Simulation summary

PBEsol+DMFT gives Au₅Mn₂Sb [I4/mmm] a largest lasting moment of a d shell in the paramagnet of 3.883 μB and a largest instantaneous moment of a d shell of 3.970 μB.
PBEsol+DMFT gives VSe2 [P42/mnm] a largest lasting moment of a d shell in the paramagnet of 0.581 μB, a largest instantaneous moment of a d shell of 1.921 μB and a mass enhancement of the quasiparticles of 1.575.
PBEsol+DMFT predicts that NaBaVF₆ [P312] (+1% biaxial strain in the (0001) plane) has a largest lasting moment of a d shell in the paramagnet of 1.964 μB and a largest instantaneous moment of a d shell of 2.079 μB.
PBEsol+DMFT gives TiGe₂O₆ [P-31m] (on the lattice of ZrGe2O6) a largest lasting moment of a d shell in the paramagnet of 0.023 μB and a largest instantaneous moment of a d shell of 1.117 μB.
PBEsol+DMFT gives Ru₅NiSi₆ [C2/m] (-2% uniaxial strain along [010]) a largest lasting moment of a d shell in the paramagnet of 0.138 μB, a largest instantaneous moment of a d shell of 1.401 μB and a mass enhancement of the quasiparticles of 1.159.
PBEsol+DMFT predicts that FeS [P-6m2] (at 3 GPa) (remark: not the ground state) has a largest lasting moment of a d shell in the paramagnet of 1.585 μB, a largest instantaneous moment of a d shell of 2.255 μB and a mass enhancement of the quasiparticles of 3.232.
PBEsol+DMFT predicts that V3Fe4 [I4/mmm] (+1% biaxial strain in the (001) plane) has a largest lasting moment of a d shell in the paramagnet of 1.211 μB, a largest instantaneous moment of a d shell of 2.054 μB and a mass enhancement of the quasiparticles of 2.695.
PBEsol+DMFT gives Ir₂Co₃PtAl₂ [Pmmm] (-1% biaxial strain in the (001) plane) a largest lasting moment of a d shell in the paramagnet of 0.751 μB, a largest instantaneous moment of a d shell of 1.609 μB and a mass enhancement of the quasiparticles of 1.786.